Simulation summary

We ran rev-vdW-DF2 on the band of the rock of CH2 bonded to C and N (mixed with the skeletal bend at CH2 bonded to two C; the 4th highest in wavenumber of 4 such; one mode per cell) at the reacting site after the step O-H* + SiMe3(NC4H8) → O-SiMe2(NC4H8)* + CH4 on (101) surface of α-cristobalite SiO2 with 4.9 Q³ silanols/nm² (1.6 nm² cell) (remark: not checked against measurements; the product may have lower forms) and found that its IR intensity per cell with the field normal to the surface is 0.1 km/mol.